r2SCAN gives nickel (Ni) (Fm-3m) a θ$_D$ from elastic constants of 512.6 K. Measurements on Ni (Fm-3m) find a Debye temperature of 440 K (calorimetric, low-temperature limit).
PBE gives high cristobalite (silica) (-1.2% strain applied along the [001] axis) a strain energy per atom of 0.632 meV/atom and a uniaxial stress (+ tensile, − compressive) of -0.911 GPa.
LAK predicts that LaLuNbO$_8$Ta (P2) (biaxially strained by -2% in the (010) plane) has a hole effective mass (harmonic mean over directions) of 2.050 m_0.
PET-MAD-S 1.6+D3(BJ) (machine-learned potential) predicts that O$_6$PbSrTi$_2$ (Fm-3m) (+2% strain applied along the [001] axis) has a volume per atom of 12.0 A^3/atom.
PBEsol gives Al$_2$LaLuO$_6$ (R32) (+1% strain applied along the [0001] axis) an a-axis length of 5.287 Å, a lattice parameter c of 12.95 Å, a ρ$_{calc}$ of 7.370 g/cm^3, a mean nearest-neighbour distance of 1.979 Å, a shortest Lu–neighbor distance in the first coordination shell of 2.222 Å and a maximum distance from Lu to its first-shell neighbors of 2.222 Å.
HSE06@PBE predicts that cadmium selenide (CdSe) (F-43m) (constrained to the CdS lattice) has a calculated smallest valence-to-conduction band gap at the same k-point of 1.710 eV. Experimentally, unstrained CdSe (zincblende, F-43m) has a band gap of 1.7 eV (300 K).
PBEsol+D3 gives CdMgS$_2$ (R3m) a volume per atom of 23.5 A^3/atom.
MACE-MPA-0 (machine-learned potential) gives RbKCl2 (P4/mmm) (+0.5% uniaxial strain along [100]) a strain energy per atom of 0.064 meV/atom and a uniaxial stress (+ tensile, − compressive) of 0.117 GPa.
PBEsol predicts that CoMnNi$_5$Pd (Pmm2) has a formation enthalpy of 0.01 eV atom⁻¹.
r2SCAN predicts that AgAuCa$_2$P$_2$ (P-6m2) (constrained to the Sr$_2$AgAuP$_2$ lattice) (remark: doubtful) has a density of states N(E) averaged over approximately E$_F$ ± 0.2 eV of 0.030 states/eV per atom.
PET-OMat-S (machine-learned potential) predicts that InGa2Al2P5 (Imm2) (-2.4% biaxial strain in the (010) plane) has a strain energy per atom of 12.26 meV/atom and a half-trace of the in-plane stress tensor (compression negative) of -3.833 GPa.
r2SCAN+rVV10 gives B2NAs (P-6m2) (on the lattice of B2NP) an effective mass of electrons of 0.06 m_0.
PBE+D3(BJ) gives Mo$_4$S$_4$SeTe$_3$ (Pm) a volume per atom of 20.6 A^3/atom.
PBEsol gives AlIn$_3$N$_4$ (Pm) a calculated smallest valence-to-conduction band gap at the same k-point of 0.356 eV.
PBE gives Fe$_4$Mg$_7$Pr$_{13}$ (R3m) a volume per atom of 27.9 A^3/atom.
PET-OMat-S (machine-learned potential) predicts that Fe2OSe (Cmmm) (+1% biaxial strain in the (001) plane) has a strain energy per atom of 2.446 meV/atom and a half-trace of the in-plane stress tensor (compression negative) of 2.240 GPa.